First-principles data

| Formula | System | Theory | Remark | Energy change on adsorption of the intact molecule (negative if bound) [eV] |
|---|---|---|---|---|
| methylated a-SiO2 slab modeling SiOCH, bearing 2.8 Si-CH3 groups and 1.4 OH groups per nm² | pinacolborane adsorbed, 1.45 nm² cell | ωB97M-V//r²SCAN+rVV10 | not checked against measurements; one patch of a glass that a learned potential made; the slab may have a lower form | -0.83 |